MoRhYO6 (space group P-31c) by r2SCAN → formation energy -2.26 eV atom⁻¹